DFT results

PtSnSe, (100) film, about 9 Å thick, with Si for the outermost Sn | HISS | theoretical bandgap energy: 0.68 eV
CsBiO<sub>2</sub> (C2/c), lead substitutional on bismuth, 1 in 8 | HSE06 hybrid DFT | substitution energy: 1.45 eV
Y<sub>4</sub>PdAg<sub>2</sub>Ga (R-3m), cadmium substitutional on gallium, 1 in 4 | HSE06 hybrid DFT | substitution energy: 0.61 eV
NiCu5Al6 (Cmmm) | DFT (PBEsol) | density of states within about 0.4 eV of the Fermi energy: 0.224 states/eV per atom
MoCo<sub>2</sub>, (001) film, about 8 Å thick ({0001} on the underlying hexagonal axes), with Ru for the outermost Co | vdW-DF2 | workfunction: 5.31 eV
NaPbIrH6 (F-43m), (110) surface, 10.4 Å film | DFT-LDA | theoretical bandgap energy: 1.94 eV
VPd<sub>5</sub> (Cmmm), (100) slab, 7.7 Å film | r2SCAN meta-GGA | workfunction: 4.81 eV
MgCu<sub>2</sub>SiS<sub>4</sub> (Pmn2<sub>1</sub>), silver substitutional on copper, 1 in 8 | DFT-LDA (remark: doubtful: it includes the strain energy of another functional's geometry) | substitution energy: 0.53 eV